## amorphous SiO2, reaction Si-O + HF → Si-F + H-O of one molecule with one Si-O bond, at one 1.63 Å bond picked as typical, with the attacked Si bonded to 4 O, and the leaving O to 2 Si at an angle of 128° to the bond
PBE0-D3(BJ) on r2SCAN+rVV10 geometries results
remark: a learned potential made the glass
computed zone-centre energy gap of the cell prior to the molecule's arrival: 8.24 eV
computed HOMO–LUMO gap of the reactant-complex cell at Γ: 8.25 eV
computed Γ-point band gap of the cell at the transition state: 8.21 eV
computed supercell band gap at Γ in the product state: 8.18 eV

## substitutional nitrogen impurity (N_O) in amorphous InGaZnO<sub>4</sub> prepared by melt quenching at 270 K/ps, original local environment of the O site: 1 Ga at 1.83 Å, 1 Zn at 2.02 Å, 2 In at 2.14 and 2.21 Å
HSE06 results
remark: a learned potential made the glass; not checked against measurements, and a related check on crystals missed; a single hole may be bound too weakly; one site in one model
effective electron correlation energy (U): -0.03 eV